First-principles data

Calculations on melt-quenched amorphous SiB₀.₈₃₃C₁.₅₈₃N₀.₇₅ (3.048 g/cm3) with r2SCAN with HSE06's shift (remark: a learned potential made the glass; this method failed a lab check: refractive index) yield a refractive index at 633 nm of 2.616.

Calculations on melt-quenched amorphous germanium-silicon-tellurium-sulfur (11 at.% Ge, 6 at.% Si, 39 at.% Te and 44 at.% S) with r2SCAN with HSE06's shift (remark: a learned potential made the glass; this method failed a lab check: Tauc gap, between like materials) yield a computed Tauc gap of 0.971 eV.